HfZrO4 in Pc, W on Hf's site next to interstitial H, polar orthorhombic phase, Hf and Zr in alternate (001) planes, charge 0, spin 1/2, about C1 symmetry, nucleus: W with 1 H at 1.65 Å and 7 O at 2.05 to 2.22 Å, part of the defect and with the most spin / DD-PBE0 on HSE06 geometries (remark: transition-metal guests' couplings missed their lab check; much of the isotropic part may be the PAW potential's error; the PAW potential made test molecules' isotropic parts too large; the orbital term is left out, and may be large; the isotropic part lacks core polarization) / isotropic ¹⁸³W hyperfine coupling a -231 MHz